Computed values

[HSE06 ΔSCF on r2SCAN+rVV10 geometries] α-cristobalite SiO2(101) with 4.9 Q³ silanols/nm², Cl atom (bonded to Al) of intact adsorbed AlCl3, θ = 0.61 nm⁻² (remark: not checked against measurements): core-level Cl 2p3/2 binding-energy shift (relative to Cl bonded to Al in gaseous AlCl3) = -1.69 eV
[r2SCAN ΔSCF on r2SCAN+rVV10 geometries] adsorbate-free Mo (110) facet, Cl atom (in Cl3Hf; bonded to Hf) of the adsorbed product of the step HfCl4 → HfCl3* + Cl*, θ = 0.89 nm⁻² (remark: not checked against measurements; the product may have lower forms; a charge-transfer final state, so the main line may lie higher): core-level Cl 2p3/2 binding-energy shift (relative to Cl bonded to Hf in gaseous HfCl4, after adding the adsorbate-free surface's work function) = -2.66 eV, final-state (screening) part of the Cl 2p3/2 shift (relative to Cl bonded to Hf in gaseous HfCl4, after adding the adsorbate-free surface's work function) = -2.01 eV
[r2SCAN ΔSCF on r2SCAN+rVV10 geometries] amorphous HfO2 with 6.7 OH groups/nm², Cl atom (bonded to Hf of the surface) of reacted Si(nPr)Cl3 (split into C3H7Cl2Si (on O) and Cl (on Hf)), θ = 0.84 nm⁻² (remark: not checked against measurements; one small patch, and a learned potential made the glass; other products may be lower): core-level Cl 2p3/2 binding-energy shift (relative to Cl bonded to Si in gaseous Si(nPr)Cl3) = -3.38 eV, initial-state part of the Cl 2p3/2 shift (relative to Cl bonded to Si in gaseous Si(nPr)Cl3) = -2.09 eV, final-state (screening) part of the Cl 2p3/2 shift (relative to Cl bonded to Si in gaseous Si(nPr)Cl3) = -1.29 eV
[PBEsol ΔSCF on r2SCAN+rVV10 geometries] adsorbate-free Ir (111) facet, Cl atom (in Cl3Si; bonded to Si, and to Ir of the surface) of reacted SiCl4 (split into Cl3Si (on Ir) and Cl (on Ir)), θ = 0.98 nm⁻² (remark: not checked against measurements; other products may be lower): core-level Cl 2p3/2 binding-energy shift (relative to Cl bonded to Si in gaseous SiCl4, after adding the adsorbate-free surface's work function) = -2.16 eV
[r2SCAN ΔSCF on r2SCAN+rVV10 geometries] bare α-Al2O3(0001), Cl atom (in Cl3Si; bonded to Si, and to Al of the surface) of reacted SiCl4 (split into Cl3Si (on Al and O) and Cl (on Al)), coverage 0.73 per nm² (remark: not checked against measurements; other products may be lower): core-level Cl 2p3/2 binding-energy shift (relative to Cl bonded to Si in gaseous SiCl4) = -0.85 eV, initial-state part of the Cl 2p3/2 shift (relative to Cl bonded to Si in gaseous SiCl4) = 0.25 eV, final-state (screening) part of the Cl 2p3/2 shift (relative to Cl bonded to Si in gaseous SiCl4) = -1.10 eV
[r2SCAN ΔSCF on r2SCAN+rVV10 geometries] (0001) face of beta-Si3N4 bearing 6.0 NH2 and 6.0 NH species per square nanometre, Cl atom (in Cl2Si; bonded to Si; one of 2 alike) of reacted SiCl2 (turned into Cl2H2NSi (with NH2 from the slab, on Si)), θ = 0.67 nm⁻² (remark: not checked against measurements; other products may be lower): core-level Cl 2p3/2 binding-energy shift (relative to Cl bonded to Si in gaseous SiCl2) = -2.65 eV, initial-state part of the Cl 2p3/2 shift (relative to Cl bonded to Si in gaseous SiCl2) = -1.48 eV, final-state (screening) part of the Cl 2p3/2 shift (relative to Cl bonded to Si in gaseous SiCl2) = -1.17 eV
[PBEsol ΔSCF on r2SCAN+rVV10 geometries] zinc-blende ZnS(110), with one H2S for each top Zn, a third of them split into SH and H, Cl atom (in ClMoO2; bonded to Mo) of the adsorbed product of the step S-H* + MoO2Cl2 → S-MoO2Cl* + HCl, θ = 0.82 nm⁻² (remark: not checked against measurements; the surface is metastable, as it has a lower form; the product may have lower forms): core-level Cl 2p3/2 binding-energy shift (relative to Cl bonded to Mo in gaseous MoO2Cl2) = -2.42 eV
[HSE06 ΔSCF on r2SCAN+rVV10 geometries] fluorine-passivated Si(100)-2×1 surface with a single F on every dimer atom, Cl atom (bonded to Si of the surface) of reacted HfCl4 (split into Cl3FHf (with F from the slab, on F) and Cl (on Si)), θ = 0.85 nm⁻² (remark: not checked against measurements; other products may be lower): core-level Cl 2p3/2 binding-energy shift (relative to Cl bonded to Hf in gaseous HfCl4) = -1.08 eV